When YGaN2 (space group P3m1) is calculated with PBE (remark: doubtful), the directional harmonic mean hole mass ⟨1/mh*⟩⁻¹ is 1.640 mₑ. When cesium auride (space group Pm-3m, cubic) (under biaxial strain of -2.4% in the (110) plane) is calculated with RPBE+D3, the directional harmonic mean hole mass ⟨1/mh*⟩⁻¹ is 0.286 mₑ, the elastic strain energy is 2.462 meV atom⁻¹ and the average in-plane stress (tensile positive) is -0.351 GPa.